Calculated properties

1. C18H8N4O2 [P21/c, monoclinic], under 4 GPa: HSE06+D3(BJ) computed band gap Eg 2.04 eV